With PBEsol, we obtain for the orthorhombic SnGe (010) surface (Imm2) (H-terminated 7.2 Å slab) an electron affinity of 4.48 eV.